We ran rev-vdW-DF2 on Sn5S7 (P-3m1) and found that its DOS within ~0.4 eV of EF is 0.422 states/eV per atom.
When SnS (P21/m) (+2% biaxial strain in the (001) plane, other dimensions held) is calculated with r2SCAN+rVV10, the hole effective mass (harmonic mean over directions) is 0.208 mₑ, the strain energy is 5.087 meV atom⁻¹ and the avg. in-plane stress (+ = tension) is 1.639 GPa. Experimentally, unstrained SnS (orthorhombic, Pnma) has a hole mass of 0.95 m_e (density-of-states).